Calculated properties

V_O near the a-Y₂O₃/a-SiO₂ interface, 0.2 Å from interface 1 in a-SiO₂, coordinated by 2 Si and 1 Y | DFT (r2SCAN) (remark: one site in one model; shallow levels aren't counted) | q(EF = E_VBM), a-Y₂O₃ 2 e | thermodynamically stable charge state for EF at the a-Y₂O₃ CBM 0.00 e